When CGePb2 (space group P3m1) is calculated with r²SCAN+D3(BJ), the density of electronic states g(E) within roughly 0.4 eV on either side of the Fermi level is 0.270 states/eV per atom.

We ran PBE on Te4V3 (space group P63/m) and found that its density of electronic states g(E) within roughly 0.4 eV on either side of the Fermi level is 0.748 states/eV per atom.